Crystal, Symmetry, Functional, Remark, Result, measured
Dy2O3, Ia-3, PBE0, 4f levels left out, calculated min. direct gap 6.22 eV, band gap = 4.9 eV
ordered Mg0.2Hg0.8Te, "I-4m2, tetragonal", DFT-HSE06, -, calculated min. direct gap 0.43 eV, -
monoclinic Y2O3, "C2/m, monoclinic", DFT-HSE06, -, calculated min. direct gap 5.82 eV, Y2O3 (Ia-3): band gap = 5.7 eV
BaLu2O4, "Pnma, orthorhombic", r²SCAN0, -, calculated min. direct gap 5.78 eV; D_calc 8.88 g cm⁻³; decomposition energy (negative if stable) -5 meV atom⁻¹, -
ScInTe3, Cmc21, DFT-HSE06, -, calculated min. direct gap 1.43 eV; D_calc 5.12 g cm⁻³; decomposition energy (negative if stable) 12 meV atom⁻¹, -
UGeTe4, Cmc21, DFT-r2SCAN, -, calculated min. direct gap 0.76 eV, -
Mg2Al2Po5, "P-3m1, trigonal", DFT-HSE06, -, calculated min. direct gap 0.26 eV, -
ZnGa4As4S, R3m, DFT-HSE06, -, calculated min. direct gap 1.43 eV; calculated band gap with SOC 1.31 eV, -